Compound  Space group  System  Functional  Remark  Result
half-Heusler ZrPtPb  -  temperature: 900, bands: hse06, carriers: holes, doping: 19  phonons at Γ and the response to a field (r²SCAN)  -  static dielectric constant ε_s (AMSET input) 22.3; ħω_po 22 meV
GaBO₃  Cmcm  -  a fit to the RPA's screening (on r²SCAN's bands)  -  range-separation parameter 1.51 Å⁻¹
Hf4TaCuSn3  P-31m  -  r2SCAN  -  average volume per atom 19.8 Å3/atom
BaNb₃VO₆ (barium niobium vanadium oxide)  Pmmm  -  r2SCAN  -  average volume per atom 12.6 Å3/atom
Sr₂Pb intermetallic  C2/m  -  r2SCAN  -  total magnetic moment per atom 0.00 μ_B/atom
zincblende CuCl(311)  F4̄3m  -  r²SCAN+rVV10  perhaps lowered by a distortion  surface energy per unit area 0.34 J/m2
GaAl7Te12  Pm  -  r²SCAN+rVV10  -  G 18 GPa; Young's modulus 46 GPa
VSe (vanadium selenide)  P6₃/mmc  temperature: 300  Boltzmann equation in the hybrid HSE06  without scattering by spins  average lattice thermal conductivity at 300 K (HSE06) 18.6 W/(m K); lattice contribution to the thermal conductivity at 300 K, minimized over direction (Boltzmann equation, HSE06 hybrid functional) 15.99 W/(m K); κ_L anisotropy (max/min) at 300 K from the HSE06 phonon BTE 1.49
CsAu₅Ga₈ intermetallic  P4/mmm  -  r²SCAN+rVV10  -  calculated density 9.28 g/cm^3; atomisation energy per atom 3.36 eV per atom; DOS(E_F) 0.283 per eV per atom
KMoOCl₅  C2/m  -  rev-vdW-DF2  -  average volume per atom 26.6 Å3/atom
Mn₂NiGa₂B₂ (manganese nickel gallium boride)  P2/m  -  r2SCAN  -  G 83 GPa; Young's modulus 210 GPa
Ga₂Al₃Ge₁₀P₅  Pmm2  temperature: 300  HSE06  -  phonon thermal conductivity in the direction of highest conductivity at 300 K from HSE06 Boltzmann transport calculations 34.88 W/(m K); direction-averaged LTC in the isotopically pure limit at 300 K (phonon BTE at the HSE06 level) 27.50 W/(m K); 4ph share of the total scattering rate of heat-carrying phonons at 300 K (HSE06 phonon BTE) 5.8 %; phonon mean free path at 50% cumulative lattice thermal conductivity at 300 K (BTE, HSE06) 398.2 nm; BTE-calculated a-axis lattice thermal conductivity κ_L at T = 300 K at the HSE06 level 34.88 W/(m K); κ_L along b at 300 K (BTE, HSE06) 17.52 W/(m K)
Mg₂Nb₃AlB₁₂ (magnesium niobium aluminum boride)  P6/mmm  -  r2SCAN  -  bulk modulus B 210 GPa
CuTaO₃ (copper tantalum oxide)  R3̄c  element: O, hole: whole  r²SCAN, with a whole hole  -  O K-edge energy at the first inflection point (full core hole) 531.5 eV; position of the first O K-edge XANES peak (full core hole) 532.0 eV; full-core-hole (FCH) O 1s photoabsorption cross section at the lowest-energy peak 0.885 Mb; energy of the strongest O K-edge peak (full core hole) 537.0 eV
NaAs  P4/mmm  -  r2SCAN  -  smallest principal plasma frequency ħω_p 2.74 eV; second-highest principal plasma energy divided by the highest 1; solar-weighted absorptance of a planar surface 27 %; T_vis (daylight, 10 nm thick film) 66 %; Q_LSP (−ε′/ε″) at 555 nm 12.96; reflectivity R(λ = 555 nm) 70 %
ScMnFe₄ intermetallic  F4̄3m  -  r2SCAN  -  G 18 GPa; Young's modulus 51 GPa
Cu₃Hg intermetallic  P6₃/mmc  -  r2SCAN  -  bulk modulus B 130 GPa
TaNiGa intermetallic  F4̄3m  -  r2SCAN  -  enthalpy of formation -0.40 eV per atom
Pd₂Cu₅Be₅ intermetallic  P4/nmm  -  r2SCAN  -  total magnetic moment per atom 0.00 μ_B/atom
Cr2AlB2  Cmmm  (010) surface  r2SCAN  -  surface energy per unit area 2.37 J/m2
AlGe₂S₄  Fd3̄m  -  r²SCAN+rVV10  -  bulk modulus B 72 GPa
Tl₂GeS₄  P2₁/c  -  r²SCAN+rVV10  -  average volume per atom 26.5 Å3/atom
tetradymite-type Sb₂Te₂Se  -  -  r²SCAN+rVV10  -  total magnetic moment per atom 0.00 μ_B/atom
HgNbS2  P63/mmc  -  rev-vdW-DF2  -  average volume per atom 21.6 Å3/atom